Simulation summary

clean Ru(0001), reaction Hf(NMe2)4 → C8H23HfN4* + H* (by C-H scission; Hf(NMe2)4 = tetrakis(dimethylamido)hafnium) at a full inhibitor layer of C6H6 (bound by C6H6 → C6H6*; 2.5 per nm²), surface cell area 1.57 nm², p = 10 Pa by transition-state theory on r²SCAN+rVV10 (remark: not checked against measurements; includes a rearrangement of the surface; the inhibitors move aside, over an unknown barrier; with estimated vibrations) => Arrhenius activation energy of the reaction from the adsorbed state at 250 °C 1.60 eV, log10 of the pre-exponential factor for the reaction from the adsorbed state in s⁻¹ at 250 °C 8.6, log10 of the rate constant from the adsorbed state in s⁻¹ at 250 °C -6.8, log10 of the backward rate constant (s⁻¹) at 250 °C 2.8, log10 of the reaction probability at 250 °C -18.8
clean Co(0001), reaction Ru(EtCp)2 → C14H17Ru* + H* (by C-H scission; Ru(EtCp)2 = bis(ethylcyclopentadienyl)ruthenium) at a full inhibitor layer of aniline (bound by aniline → C6H6N* + ½ H2; 2.0 per nm²), supercell area of 1.47 nm² by r²SCAN+rVV10 (remark: not checked against measurements; the inhibitors move aside, over an unknown barrier) => ΔE‡ relative to the separated reactants 0.44 eV, activation energy from the adsorbed state 1.31 eV, change in transition-state energy due to the inhibitor (inhibited − uninhibited, most favorable site on each) 1.05 eV, final-state energy with products adsorbed, relative to reactants at infinite separation -0.89 eV
one Au atom on an ideal, vacancy-free hexagonal bilayer SiO₂ film (free-standing) by RPBE on r²SCAN+rVV10 geometries (remark: the same calculation in r2SCAN+rVV10 missed its lab check) => −ΔE_ads at the most stable site, relative to the free atom -0.81 eV, transition-state energy for penetration relative to the free atom 1.44 eV
O₂ adsorbed at the bare (101̄0) facet of GaN, adsorbed without dissociation, 1.01/nm² by r²SCAN+rVV10 => shortest adsorbate–surface O–Ga distance 1.86 Å, shortest adsorbate–surface O–N distance 1.45 Å, largest Δd(O-O) on adsorption 0.274 Å
InGaZnO₄ (amorphous, quench rate = 270 K/ps), O atom (bonded to 1 In, 1 Ga and 1 Zn; 2.71 Å from the defect) at interstitial H (charge +1; as a hydroxyl; nearest metals Zn at 2.4 Å, Zn at 2.5 Å, Ga at 2.6 Å, In at 2.8 Å and Zn at 2.8 Å) by LAK on r²SCAN geometries (remark: such values missed their lab check; a learned potential made the glass; includes a lasting rearrangement of the glass) => C_Q (e²qQ/h) of ¹⁷O 4.26 MHz
Au (Fm3̄m), interstitial H, ground-state configuration, H adjacent to 4 Au by r²SCAN => QTAIM atomic charge q(H) -0.02 e, H Bader volume 2.7 Å³
hydrolytic Ge–N bond cleavage with H₃O⁺ in acidic aqueous solution (oxidised germanium nitride surface modelled as a Ge(OH)₃-NH₂ cluster), microsolvated by 3 extra waters, 1 mol/L etchant, associative route by ωB97M-V/SMD//B3LYP-D4 (remark: this method missed its lab check) => reactant-complex free energy at 25 °C, referenced to the free reactants -8.6 kJ/mol, G_rel of the 1st TS (forming Ge–O bond, 25 °C, zero at separated reactants) -1.7 kJ/mol, Gibbs free energy at 25 °C of adduct intermediate Int1 referenced to the infinitely separated reactants -26.1 kJ/mol, free energy of intermediate 2 (an adduct) with respect to the isolated reactants at 25 °C -3.3 kJ/mol, Gibbs free energy of TS3 (Ge-N bond cleavage) relative to the separated reactants at 25 °C 22.1 kJ/mol, G_rel of the product complex (25 °C, reference: infinitely separated reactants) -46.8 kJ/mol
gas-phase reaction Pt(nacnac)2 → Pt(nacnac) + nacnac, nacnac: N,N'-dimethyl-2,4-pentanediiminato by PBE0-D3(BJ) => d_reactant(Pt-N), leaving ligand 2.035 Å, summed Wiberg-Mayer bond order to the departing ligand 0.95, Bader charge of the leaving ligand in the reactant -0.39 e, electronic dissociation energy to unrelaxed fragments 506 kJ/mol
B-Ta₂O₅, Bi dopant on a Ta site by HSE (remark: spin-orbit coupling matters here, and is left out; the carriers may be the host's own; a charge may not be stable; the host's gap is unsure) => (2+/+) charge transition level above the VBM 0.36 eV, (2+/+) charge transition level below the CBM 4.40 eV
clean W(110), reaction Ru(tmm)(CO)3 → C7H5O3Ru* + H* (by C-H scission; Ru(tmm)(CO)3 = tricarbonyl(trimethylenemethane)ruthenium) at a full inhibitor layer of aniline (bound by aniline → C6H6N* + ½ H2; 2.0 per nm²), surface cell area 1.48 nm², p = 10 Pa by transition-state theory on rev-vdW-DF2//r²SCAN+rVV10 (remark: not checked against measurements; with estimated vibrations) => Arrhenius activation energy of the reaction from the adsorbed state at 250 °C 3.55 eV, log10 of the rate constant from the adsorbed state in s⁻¹ at 250 °C -21.1, log10 of the reaction probability at 250 °C 0.0
Ir(CH₂CHCH₂)(ads) → Ir(ads) + CH₂CHCH₂(ads) on Ir(111) by rev-vdW-DF2 (remark: this method missed its lab check) => activation barrier relative to the adsorbed reactant 1.07 eV
Gd-doped m-Hf₀.₅Zr₀.₅O₂ (P21/c), 6.25 cat% Gd, with 1.56% compensating O vacancies, coherent with the (111) plane of the polar phase at +3% biaxial strain, in its own most stable orientation, one SQS supercell (Hf₁₅Zr₁₅Gd₂O₆₃) by DFT-LDA (remark: not checked against measurements) => shortest axis of the pseudocubic unit cell 4.962 Å, pseudocubic lattice parameter bpc, with apc ≤ bpc ≤ cpc 5.113 Å, longest cell edge in the pseudocubic setting 5.311 Å
amorphous In-Ga-Zn oxide (In:Ga:Zn = 1:3:2), O atom (bonded to 1 In, 1 Ga and 1 Zn; 3.58 Å from the defect) at an O vacancy holding two H (charge +2; as one H on metal and a hydroxyl; the missing O was bonded to 2 In and 1 Ga; nearest metals Ga at 1.9 Å, In at 2.1 Å, In at 2.2 Å, Ga at 3.2 Å and Ga at 3.2 Å) by HSE06 on r²SCAN geometries (remark: such values missed their lab check; a learned potential made the glass) => C_Q (e²qQ/h) of ¹⁷O -5.63 MHz
Cu₂O(100) slab with 5.6 bridge-bonded OH per nm² (native Cu oxide model), reaction Hf(NMe2)4 → Hf(NMe2)3* + NMe2* (Hf(NMe2)4 = tetrakis(dimethylamido)hafnium) at a full inhibitor layer of ethanol (bound by EtOH + OH* → C2H5O* + H2O; 5.6 per nm²), surface cell area 1.43 nm², p = 10 Pa by transition-state theory on r²SCAN+rVV10 (remark: not checked against measurements; a surface atom is drawn up, over an unknown barrier; from a constrained structure, not a true saddle; the final products' energy is unknown; with estimated vibrations) => log10 of the site-normalised net rate (s⁻¹) at 150 °C, parallel reactions not considered -48.3, log10 of the site-normalised net rate (s⁻¹) at 250 °C, parallel reactions not considered -40.1, log10 of the site-normalised net rate (s⁻¹) at 350 °C, parallel reactions not considered -34.5
the gas-phase reaction HCl + cyclo[CH2SiH2CH2SiH2] → CH3SiH2CH2SiH2Cl, second reactant: a molecular model of a carbosilane ring of two Si; surface modeled: a low-k organosilicate by ωB97M-V//ωB97X-D3(BJ) (remark: not checked against measurements) => activation enthalpy at 298 K relative to the separated reactants on the singlet surface 109.7 kJ/mol
an O vacancy with added H near the interface of amorphous Al2O3 on amorphous InGaZn4O7, 0.1 Å into the amorphous Al2O3 from interface 1 by HISS (remark: one site in one model; shallow levels aren't counted; the passivant doesn't stay bonded at the defect; a nearby site is lower; a lower state of another sort isn't counted; includes a wider rearrangement of the stack) => q(EF = E_VBM), a-InGaZn₄O₇ 3 e, stable charge state at the CBM of amorphous InGaZn₄O₇ 1 e
monoclinic As2Se3 (P21/c), interstitial B by r²SCAN+rVV10 (remark: the spin is unsure; a lower state may be missing) => number of unpaired electrons in the +3 charge state 0.0, number of unpaired electrons in the +1 charge state 0.0, number of unpaired electrons in the 0 charge state 1, number of unpaired electrons in the -1 charge state 0.0, m_loc(B), q = 0, PAW-sphere projection -0.01 Bohr magnetons
amorphous In-Ga oxide (In:Ga = 3:1), O atom (neighbours Ga at 1.86 Å (which has 3 O), In at 2.13 Å (5 O), In at 2.21 Å (5 O); 1.88 Å from the defect) at an O vacancy holding one H (charge -1; as H on metal; the missing O was bonded to 3 In and 1 Ga; nearest metals Ga at 1.3 Å, In at 1.7 Å, In at 2.6 Å, In at 2.6 Å and In at 3.7 Å) by r²SCAN ΔSCF (remark: not checked against measurements; a learned potential made the glass; metals trap two of the electrons, and in HSE06 such forms are almost never as stable as charge +1; without the cell's charged background, about 0.2 eV higher per unit of positive charge) => ΔEB(O 1s) with respect to the pristine-film O average -0.59 eV
bilayer of WSSe (Se-W-S from the bottom) on MoSSe (Se-Mo-S from the bottom) in AbA CbC stacking, stacking written from the bottom layer up, anion sites capitalized, lattice mismatch fully accommodated by strain by HSE06 on r²SCAN+rVV10 geometries (remark: not checked against measurements) => calculated band gap Eg 1.09 eV
MoP (P-6m2), free-standing 1.13 nm thick (11-20) film, 7 atomic layers by RPBE on rescaled r²SCAN geometries (remark: functionals differ widely on its moments) => max. site magnetic moment 0.00 Bohr magnetons
alpha-quartz SiO2 (P3221), P on Si's site next to a vacancy of Si, charge 0, spin 1/2, about C1 symmetry, nucleus: O with 2 Si at 1.67 Å, part of the defect, 2.86 Å from the atom with the most spin by DD-PBE0 on HSE06 geometries => Fermi contact hyperfine coupling a_iso of ¹⁷O 0.68 MHz, oxygen-17 anisotropic hyperfine constant b, defined by A∥ = a + 2b -0.34 MHz, ¹⁷O quadrupole coupling constant -8.03 MHz, net unpaired spin inside the atomic Voronoi polyhedron -0.001 electrons
solid Ru(C9H11O)(C5H5) (C9H11O has SMILES CCCC([O-])=C1C=CC=C1), molecular crystal, space group P212121, 4 formula units per primitive cell, hypothetical packing copied from the Fe analogue by PBE0-D4//rev-vdW-DF2 (remark: the same calculation in rev-vdW-DF2 missed its lab check on differences between like compounds) => electronic sublimation energy (no vibrational corrections) 102.1 kJ/mol, sublimation enthalpy at 298 K from the static energy with a −2RT correction 97.1 kJ/mol, D4 dispersion correction to the static sublimation energy 105.8 kJ/mol
fluorinated α-Al₂O₃(0001) with 15.3 F/nm², reaction Al(acnac)* + 2 F* → Al vacancy + AlF2(acnac)(g) (acnac = 4-iminopent-2-en-2-olate) at a top Al atom (originally bonded to 3 O and 3 F), cell area 1.37 nm² by r²SCAN+rVV10 (remark: not checked against measurements) => desorption energy (E_des) of the etch product 2.16 eV
F dopant at the O site of amorphous In-Zn-O with cation ratio In:Zn = 1:5, O site originally coordinated by two Zn at 2.00 and 2.11 Å and two In at 2.15 and 2.21 Å by HSE06 (relaxed in HSE06) (remark: a learned potential made the glass; not checked against measurements; one site in one model) => energy of reaction of ½F₂ with the oxygen vacancy of charge 0 to give a filled site of charge +1 (Fermi level at the bottom of the conduction band, negative if energetically favourable) -4.59 eV, energy of reaction of ½F₂ with the oxygen vacancy of charge +2 to give a filled site of charge +1 (Fermi level at the bottom of the conduction band, negative if energetically favourable) -4.23 eV
unsupported (100) nanosheet comprising 6 cationic layers of orthorhombic Pca21-Hf₀.₅Zr₀.₅O₂, polar axis c, Hf and Zr in alternate planes, 1×2 cell, bare, doped with 2 La for Hf and 1 O vacancy per 51 Å² cell, dopants in the middle layers by PBEsol on r²SCAN+rVV10 geometries (remark: not checked against measurements; the doped film is only metastable; its sign can depend on which middle layer the dopants took) => doping-induced shift in the vacuum-level offset (high-E_vac side minus low-E_vac side, as assigned before doping) -0.67 eV
gaseous NEt3, name: triethylamine by binary-encounter-Bethe (BEB) theory on Hartree-Fock orbitals with an ωB97M-V threshold (remark: not checked against measurements) => total electron-impact ionization cross section at 50 eV 17.2 Å², total electron-impact ionization cross section at 70 eV 18.5 Å², total electron-impact ionization cross section at 100 eV 18.1 Å², total electron-impact ionization cross section at 200 eV 14.4 Å², total electron-impact ionization cross section at 500 eV 8.43 Å², total electron-impact ionization cross section at 1000 eV 5.11 Å²
the gas-phase dissociative electron attachment e⁻ + GaCl2I → GaClI⁻ + Cl by ωB97M-V//ωB97X-D3(BJ) (remark: not checked against measurements) => Eth (thermochemical, 0 K) 0.85 eV
ceria (CeO2) (Fm-3m), Ge on Ce's site by DD-RSH-CAM (remark: r2SCAN misplaces the host's 4f levels) => (4+/3+) charge transition level above the VBM 1.04 eV, (4+/3+) charge transition level below the CBM 4.09 eV, (3+/2+) charge transition level above the VBM 1.67 eV, (3+/2+) charge transition level below the CBM 3.47 eV, (2+/0) charge transition level above the VBM 1.80 eV, (2+/0) charge transition level below the CBM 3.33 eV
Si0.5Ge0.5(100)-(2×1), with one H on each dimer atom, etch step H(g) → H (on its neighbour Ge), with the surface's Ge-Ge parted (the first reaction of H• near the Ge-Ge back bond of (*Ge)2(*SiH)GeH), 1.22 nm² cell by rev-vdW-DF2//r²SCAN+rVV10 (remark: not checked against measurements; one random arrangement of the alloy) => ΔE from the separated reactants to the product -1.17 eV
parallel bilayer InSe with AbbA BccB stacking, layers pressed together at 8 GPa, registry given from bottom to top, anions as capital letters by r²SCAN+rVV10 (remark: not checked against measurements) => interlayer gap Δz between the interfacial atomic planes 2.441 Å, out-of-plane potential difference (top minus bottom, in vacuum) -0.4 mV, interlayer C-mode frequency (rigid-layer approximation) 30.2 cm⁻¹, out-of-plane rigid-layer mode frequency 51.4 cm⁻¹, electrostatic potential offset Δφ of the upper layer relative to the lower (averaged over atomic positions) 4.3 mV, electron transfer between the layers (positive when the upper layer gains electrons) 0.72 ×10¹² cm⁻²
SiC (F4̄3m), interstitial helium at a (110) antiphase domain boundary, translated along the interface relative to the ideal geometry, total charge 0 by HSE06 on r²SCAN geometries (remark: not checked against measurements) => defect–fault interaction energy at the energetically preferred fault site, negative if attractive -0.322 eV
Ga-substituted wurtzite Al₀.₆₇Sc₀.₃₃N (8.33% cation-site substitution), film orientation (0001), +2% biaxial strain, single quasi-random Al₂₈Sc₁₆Ga₄N₄₈ supercell, lowest unconstrained path located for switching 48 formula units by HSE06 on r²SCAN+rVV10 geometries (remark: not checked against measurements) => energy barrier to polarisation reversal, ΔEb 56.4 meV per formula unit